Task: estimate the DFT (PBEsol) result for SrZrAg₂Zn₂ [P-3m1, trigonal].
Answer: bulk modulus B0 63 GPa

Q: What does HSE12s give for MgAuCuGa [F-43m, cubic]?
A: The bulk modulus B0 is 94 GPa.

Q: What does r2SCAN meta-GGA give for Sr₂Pd [Fm-3m, cubic]?
A: The bulk modulus B0 is 29 GPa.

Q: What does rVV10 give for AlGa₃TeSe₂S [Pm, monoclinic]?
A: The bulk modulus B0 is 29 GPa.

Q: What does PET-OMat-S (machine-learned potential) give for Ru2GeSn [P4/mmm]?
A: The bulk modulus B0 is 182 GPa.

Q: What does PET-OMAD-S (machine-learned potential) give for AgCu8 [I4/mmm]?
A: The bulk modulus B0 is 147 GPa.

Q: What does r2SCAN meta-GGA give for CsBC [P-6m2, hexagonal]?
A: The bulk modulus B0 is 108 GPa.

Q: What does HSE06 hybrid DFT give for IrPt₂Zn [P4/mmm, tetragonal]?
A: The bulk modulus B0 is 256 GPa.

Task: estimate the HSE06 hybrid DFT result for LaNi₅Al₂ [I4/mmm, tetragonal].
Answer: bulk modulus B0 124 GPa

Task: estimate the DFT (PBEsol) result for TiHfCN [P4mm, tetragonal].
Answer: bulk modulus B0 265 GPa

Task: estimate the HSE06 hybrid DFT result for HfTi₂GaB [P4/mmm, tetragonal].
Answer: bulk modulus B0 141 GPa

Task: estimate the B3LYP result for Na₂ZnSnS₄ [I-42m, tetragonal].
Answer: bulk modulus B0 37 GPa

Task: estimate the DFT (PBEsol) result for half-Heusler HfIrBi [F-43m, cubic].
Answer: bulk modulus B0 151 GPa

Q: What does DFT (PBEsol) give for In2Ga4As3Sb3 [P3m1]?
A: The bulk modulus B0 is 55 GPa.

Task: estimate the DFT (PBEsol) result for LiYPdPb [F-43m, cubic].
Answer: bulk modulus B0 84 GPa

Task: estimate the DFT-LDA result for Zr₂TiPt [P4/mmm, tetragonal].
Answer: bulk modulus B0 150 GPa

Task: estimate the DFT (PBEsol) result for AgGaGeS₄ [I-4, tetragonal].
Answer: bulk modulus B0 39 GPa

Q: What does DFT (PBEsol) give for Zn₂TiSe₂S₂ [Fmm2, orthorhombic]?
A: The bulk modulus B0 is 36 GPa.

Task: estimate the DFT (PBEsol) result for In2AsSb [R-3m].
Answer: bulk modulus B0 63 GPa

Q: What does Stillinger-Weber (force field) give for Zn4S2SeTe [Pm]?
A: The bulk modulus B0 is 86 GPa.

Q: What does r2SCAN meta-GGA give for LiInSSe [I2₁2₁2₁, orthorhombic]?
A: The bulk modulus B0 is 37 GPa.

Task: estimate the DFT (PBEsol) result for BaCdAu₂Ga [I-4m2, tetragonal].
Answer: bulk modulus B0 66 GPa

Task: estimate the MACE-MPA-0 (machine-learned potential) result for NaTaO2 [P63/mmc].
Answer: bulk modulus B0 171 GPa

Task: estimate the MACE-MPA-0 (machine-learned potential) result for MgZrGa₆ [P4/mmm, tetragonal].
Answer: bulk modulus B0 74 GPa

Task: estimate the SevenNet-l3i5 (machine-learned potential) result for Ti₃ZnAlIn [I4/mmm, tetragonal].
Answer: bulk modulus B0 115 GPa

Q: What does SevenNet-0+D3(BJ) (machine-learned potential) give for YScCu₂O₂Te₂ [P4mm, tetragonal]?
A: The bulk modulus B0 is 81 GPa.

Task: estimate the PET-OMAD-S (machine-learned potential) result for SrCaAuSb [F-43m, cubic].
Answer: bulk modulus B0 45 GPa

Task: estimate the DFT (PBEsol) result for KLuO₂ [P6₃/mmc, hexagonal].
Answer: bulk modulus B0 93 GPa

Q: What does Stillinger-Weber (force field) give for Cd₂Zn₃Te₅ [R3m, rhombohedral]?
A: The bulk modulus B0 is 49 GPa.

Q: What does HSE06 hybrid DFT give for CaCuRuGe₂ [I-4m2, tetragonal]?
A: The bulk modulus B0 is 98 GPa.

Q: What does DFT (PBEsol) give for Fe₃RuGa₁₂ [Amm2, orthorhombic]?
A: The bulk modulus B0 is 119 GPa.

Q: What does PET-OMat-S (machine-learned potential) give for Cu₂NiZrO₄ [P2/m, monoclinic]?
A: The bulk modulus B0 is 129 GPa.